We ran rev-vdW-DF2 on the band of the Si-O stretch of O bonded to Hf and Si (mixed with the symmetric N-C stretch of CH3 bonded to N; the lower in wavenumber of 2 such; one mode per cell) at the reacting site after the step Hf-O-H* + SiH(NMe2)3 → Hf-O-SiH(NMe2)2* + HNMe2 (earlier: HfCl4 binds at O-H and loses Cl as HCl, then H2O replaces the grafted group's Cl with OH, releasing HCl (three times)) on α-cristobalite SiO2(101) with 4.9 single silanols per nm² (1.6 nm² cell) (remark: the product may have lower forms) and found that its mean length of the stretching bonds is 1.636 Å. We ran rev-vdW-DF2 on the band of the N-H stretch of weakly hydrogen-bonded NH bonded to two Si (one mode per cell) at the reacting site after the step N-H* + MoCl5 → N-MoCl4* + HCl on β-Si3N4(0001) with 6.0 NH2 and 6.0 NH per nm² (1.5 nm² cell) (remark: other bonds also changed, which the equation doesn't show; the product may have lower forms) and found that its mean length of the stretching bonds is 1.026 Å.